Simulation summary

DFT-r2SCAN predicts that off-center Ar on the Nb site in Nb in #229 has a point-defect relaxation volume from a 216-site supercell calculation of 5.1 Å3, a nearest defect atom–Nb distance of 2.66 Å, an off-centre displacement of the Ar defect atom from its site of 0.66 Å and a Q_Bader(Ar), defect atom of -0.35 e.

DFT-HSE06 predicts that 6R-CaSi₂ (remark: not checked against measurements) has a Fermi surface area (both spin channels included) of 6.21 Å⁻², an average carrier speed at the Fermi level of 7.04 ×10⁵ m/s and a density of states at the Fermi level of 0.129 states/(eV atom).

DFT-r2SCAN gives an In atom (neighbours O at 2.06, 2.10, 2.13 and 2.17 Å; H at 1.85 Å; nearest metal Ga at 3.10 Å; 1.85 Å from the defect) at an O vacancy holding one H (charge +1; as H on metal; the missing O was bonded to 2 In and 1 Zn; nearest metals In at 1.9 Å, In at 2.2 Å, Zn at 3.0 Å, Ga at 3.2 Å and In at 3.7 Å) in amorphous indium gallium zinc oxide with an atomic ratio of In:Ga:Zn = 3:1:1 (remark: not checked against measurements; a learned potential made the glass; includes a lasting rearrangement of the glass; without the cell's charged background, about 0.2 eV higher per unit of positive charge; with the core hole its sign may differ) an In 1s BE shift (initial state only) vs. mean In BE of the defect-free film of 0.01 eV and a ΔEB(In 1s, initial state) with respect to the same site in the defect-free cell of 0.39 eV.

B2GP-PLYP-D3(BJ)//ωB97X-D3(BJ) gives the gas-phase dissociative electron attachment e⁻ + WCl5(OMe2) → WCl4(OMe2)⁻ + Cl (remark: not checked against measurements) a thermochemical threshold at 0 K of 1.04 eV.

ωB97M-V//PBE0-D3(BJ) predicts that the gas-phase reaction BH2OC(CF3)(CHC(CF3)(O)) → BHOC(CF3)(CHC(CF3)(O)) + H (remark: not checked against measurements) has a ΔH_rxn at 298 K of 184.5 kJ mol⁻¹.

rev-vdW-DF2//r2SCAN+rVV10 predicts that the reaction RuO4 → RuO3* + O* at a full inhibitor layer of iodoethane (bound by EtI → C2H5* + I*; 2.7 per nm²), less one molecule per cell, on bare Cu(111) (1.48 nm² cell) (remark: not checked against measurements) has a transition-state energy relative to the separated reactants of -2.03 eV, a ΔE‡ (from the adsorbed state) of 0.71 eV, a shift of the transition-state energy by the inhibitor, inhibited less uninhibited surface, each at its best site of -0.23 eV and a reaction energy to the adsorbed products, relative to the separated reactants of -2.27 eV.

ωB97M-V/SMD//B3LYP-D4 predicts that Si–O bond cleavage in the low-k organosilicate cluster model Si(OSiH₃)₂(CH₃)–OSiH₃ by HF with HCl in aqueous solution (3 additional explicit water molecules, 1 M preassociated etchant, alternative associative pathway, not the lowest path found) (remark: this method missed its lab check) has a Gibbs free energy barrier at 25 °C (largest rise from the reactants or any preceding minimum) of 81.3 kJ mol⁻¹.

HSE06 on r2SCAN geometries predicts that a Ga atom (bonded to 5 O; to 6 O without the defect; 2.90 Å from the defect) at interstitial H (charge -1; as a hydroxyl; nearest metals Ga at 2.6 Å, Ga at 2.6 Å, Ga at 2.8 Å, Ga at 2.8 Å and Ga at 2.9 Å) in amorphous Ga2O3 (remark: such values missed their lab check; a learned potential made the glass; metals trap two of the electrons, and in HSE06 such forms are almost never as stable as charge +1) has a ⁷¹Ga C_Q of -26.9 MHz.

scalar-relativistic r2SCAN predicts that the Tc–Pd pair (neutral atoms, isolated) (lowest-lying state found, taken as positive with the positive pole at Pd) has a μ(R = 1.3 Å) of -0.05 D, a μ(R = 1.4 Å) of -0.06 D, a μ(R = 1.5 Å) of -0.10 D, a μ(R = 1.6 Å) of -1.49 D, a μ(R = 1.8 Å) of -1.10 D and a μ(R = 2 Å) of -0.99 D.

RPBE-D3//r2SCAN+rVV10 predicts that VO(OiPr)3 adsorbed on α-cristobalite SiO2(101) with 4.9 single silanols per nm² (intact molecule, surface coverage 0.61 nm^-2) (remark: the same calculation in r2SCAN+rVV10 missed its lab check) has an E_ads (negative for stable adsorption) of -1.24 eV.

DFT-HSE06 predicts that an O vacancy with added NH near the interface of amorphous Al2O3 on amorphous InGaZnO4 (0.2 Å into the amorphous InGaZnO4 from interface 1) (remark: one site in one model; a lower structure may be missing; the passivant doesn't stay bonded at the defect; includes a wider rearrangement of the stack; not checked against measurements) has a passivation reaction energy (negative if exothermic) exchanging atoms with N₂ molecules and H₂ molecules, Fermi level at mid-gap of amorphous InGaZnO₄ of 0.30 eV and a NH₃ passivation energy with H₂ as by-product, negative when exothermic, Fermi level mid-gap in amorphous InGaZnO₄ of 1.41 eV.

r2SCAN-D4//ωB97X-D3(BJ) gives the gas-phase ion-pair formation e⁻ + CoCp(CO)(N2) → Co(CO)(N2)⁺ + Cp⁻ + e⁻ (remark: not checked against measurements; a ground state's spin is unsure) a thermochemical threshold at 0 K of 8.85 eV.

rev-vdW-DF2 predicts that the fragmentation of adsorbed SiH₃SiH₂SiH₂ into SiH₃SiH₂ and SiH₂ adspecies on Si-terminated NbSi₂(101̄2) has a stretched Si–Si distance of the dissociating bond in the transition state of 2.73 Å, a magnitude of the TS imaginary frequency with the slab atoms held fixed of 36 cm-1, a net Bader charge on the adsorbate in the activated complex of -0.54 e and a ZPE(TS) − ZPE(reactant state) of -0.02 eV.

optB88-vdW//rev-vdW-DF2 gives Al(Me-amd) adsorbed on Ru(10-11) (Me-amd: N,N'-dimethylacetamidinate) (remark: the same calculation in rev-vdW-DF2 missed its lab check) an E_form using solid Al and CH₄, NH₃ and H₂ gases as references of 0.60 eV.

r2SCAN+rVV10//rev-vdW-DF2 gives D022 Al₃Ta (remark: not checked against measurements) a ΔGf(200 °C), harmonic approximation of -0.329 eV atom⁻¹, a ΔGf(300 °C), harmonic approximation of -0.322 eV atom⁻¹ and a ΔGf(400 °C), harmonic approximation of -0.314 eV atom⁻¹.

r2SCAN on HSE06 geometries predicts that a defect pair of a vacancy on the N sublattice and interstitial H in h-BN (at the measured lattice, charge -1, spin 1/2, about Cs symmetry, nucleus: B with 2 N at 1.48 to 1.58 Å and 1 B at 1.86 Å, with the most spin, mean of 2 alike) has a ¹¹B quadrupolar coupling constant CQ of 1.86 MHz and a Voronoi spin population of the atom of 0.312 electrons.

transition-state theory on rev-vdW-DF2//r2SCAN+rVV10 gives the reaction MoCl5 → MoCl4* + Cl* at a full inhibitor layer of acetylacetone (enol) (bound by Hacac → C5H7O2* + ½ H2; 2.7 per nm²) on bare W(110) slab (cell footprint 1.48 nm², gas pressure set to 10 Pa) (remark: not checked against measurements; an unconfirmed saddle; other bonds change too; the inhibitors move aside, over an unknown barrier; the product can fall back, so it assumes a further step that takes 1 s; with estimated vibrations) a log10 of the net rate per site in s⁻¹ at 250 °C, ignoring competing reactions of -2.5, a log10 of the net rate per site in s⁻¹ at 400 °C, ignoring competing reactions of -5.0 and a log10 of the net rate per site in s⁻¹ at 550 °C, ignoring competing reactions of -6.6.

optB88-vdW//r2SCAN+rVV10 predicts that Mo(CO)6 adsorbed on a full inhibitor layer of butyltrihydroxysilane (bound by Si(nBu)(OH)3 + NH2* → SiC4H11O3* + NH3; 3.4 per nm²), less one molecule per cell, on amorphous Si3N4 with 4.3 NH2 and 4.3 NH per nm² (1.16 nm² cell) (remark: not checked against measurements; one patch of a glass that a learned potential made; the reference layer relaxed to a lower form; the slab has a lower form) has a molecular ΔE_ads (negative for binding) of -1.11 eV.

r2SCAN+rVV10 gives the Wulff shape of non-polar orthorhombic (Pbcn) Hf0.5Zr0.5O2 (bare, built from the faces (001), (010), (011), (100), (101), (110), (111)) (remark: not checked against measurements) an area share of the (101) faces of 8 %.

ωB97X-D3(BJ) predicts that gaseous Y(OH)2⁺ (singlet, cation of: dihydroxoyttrium) has an Y(center)–O(ligand) distance of 1.945 Å and an angle between two Y–O bonds of 118 deg.

CCSD(T)//ωB97X-D3(BJ) predicts that the gas-phase DEA reaction POBr₃ + e⁻ → POBr₂ + Br⁻ (remark: not checked against measurements) has a thermochemical threshold at 0 K of -0.47 eV.

DFT-r2SCAN predicts that an O atom (bonded to 2 In and 1 Ga; 2.54 Å from the defect) at an O vacancy holding one H (charge +1; as H on metal; the missing O was bonded to 3 In and 1 Zn; nearest metals In at 2.1 Å, In at 2.1 Å, In at 2.5 Å, Zn at 2.7 Å and Ga at 3.1 Å) in InGaZnO₄ (amorphous, quench rate = 3 K/ps) (remark: such values missed their lab check; a learned potential made the glass) has a ¹⁷O quadrupole coupling constant (C_Q) of 5.49 MHz and an electric-field-gradient (EFG) asymmetry η of 0.32.

r2SCAN+rVV10//rev-vdW-DF2 gives CH3C(CH2)NCCH3 adsorbed on Al-terminated θ-CuAl2(001) (remark: the same calculation in rev-vdW-DF2 missed its lab check) a reaction energy to form it from the gases CH₄, NH₃ and H₂ of 4.56 eV.

DFT-PBEsol predicts that polar orthorhombic (Pca21) Hf0.5Zr0.5O2 with Ce on 6.25% of the cation sites (clamped to the polar phase's (111) plane at -1% biaxial strain, in its own lowest orientation, one quasi-random Hf15Zr15Ce2O64 cell) (remark: not checked against measurements) has a shortest cell edge in the pseudocubic setting of 5.049 Å, an intermediate-length cell edge in the pseudocubic setting of 5.074 Å and a longest edge of the pseudocubic cell of 5.231 Å.